crystal, symmetry, case, method, remark, result
initially unpassivated silver (100) surface with bromine adsorbed to an areal density of 3.0 atoms/nm², -, "reaction 1/2 Br2(g) → Br(surface), surface area of 1.33 nm² per cell", rev-vdW-DF2//r2SCAN+rVV10, r2SCAN+rVV10 missed its lab check, average reaction energy from zero to this coverage -1.75 eV; mean energy change of the reaction on going from 0.8 nm⁻² to this coverage -1.75 eV
product complex of the gas-phase protolysis Rh(cod)Cp + CH3OH → Rh(CH3O)(cod) + CpH, -, "singlet; cod: 1,5-cyclooctadiene", ωB97X-D3(BJ), -, "entropy minus the summed entropies of the isolated reactants, all at 1 bar and 298 K -165.3 J/(mol K); total Hirshfeld charge of the reactant 1 fragment 0.28 e"
the gas-phase protolysis Cu(acac)2 + N2H4 → Cu(NH2NH)(acac) + Hacac, -, "Hacac: acetylacetone (enol), acac: acetylacetonate", transition-state theory with Eckart tunneling on PW6B95-D3(BJ)//ωB97X-D3(BJ), the same calculation in ωB97M-V missed its lab check on rates, log10 of the high-pressure-limit rate constant (cm³ molecule⁻¹ s⁻¹) at 100 °C -22.1; log10 of the high-pressure-limit rate constant (cm³ molecule⁻¹ s⁻¹) at 200 °C -20.4; log10 of the high-pressure-limit rate constant (cm³ molecule⁻¹ s⁻¹) at 300 °C -19.2; log10 of the high-pressure-limit rate constant (cm³ molecule⁻¹ s⁻¹) at 400 °C -18.4
reaction H2* → 2 H* on Al/Sc-terminated Al3Sc(111) precovered with 10.3 H per nm², -, in-plane cell area 1.16 nm², RPBE//rev-vdW-DF2, -, "intrinsic activation energy of the surface step, from the adsorbed reactant 0.85 eV; Ea,rev (from separately adsorbed products) 0.77 eV; TS energy vs. gas-phase reactant 0.91 eV; TS energy shift, covered minus clean surface, gas-referenced 0.48 eV"
InGaZnO4, P2/m, "Sn on In's site next to a vacancy of O, with its cations ordered, on the In site with 6 O neighbours at a mean 2.19 Å and the O site with 1 Ga + 3 In neighbours at a mean 2.15 Å, net spin 0 μB at charge +3 and 1 μB at charge +2, in a metastable form at charge +2", r2SCAN, one charge is never the lowest (negative U); the pair isn't bound at some charges; this method missed its lab check, (3+/2+) level relative to the valence band maximum 1.38 eV; (3+/2+) level's depth below the conduction band minimum 0.41 eV
O2 adsorption complex on clean Ti(0001), -, "coverage 0.84 per nm², reacted: split into 2 × O (on Ti), 1 O-O bond opened", RPBE, the slab's magnetism is unchecked, "shortest interfacial O-Ti bond, adsorbate O to substrate Ti 1.94 Å"
[Co(C5H7O2)(H2O)4]⁺ cation in water, -, "octahedral, quartet, ligand bound by 2 carbonyl O; ligand, in any protonation state: acetylacetonate", B3LYP-D4/C-PCM with no outer waters, -, O–H distance for the bond involving the most positive hydrogen atom 0.971 Å; zero-point energy 547.9 kJ/mol; coordination number of cobalt 6
cubic Al3Li, "Pm-3m, cubic", lithium monovacancy (VLi), RPBE + dilute-defect thermodynamics, the same calculation in r2SCAN missed its lab check on diffusion in compounds, effective formation energy at 300 °C in the stoichiometric crystal 0.56 eV; apparent activation energy of defect formation at 300 °C for a 0.2 at.% Al excess 0.52 eV; apparent activation energy of defect formation at 300 °C for a 0.2 at.% Li excess 0.61 eV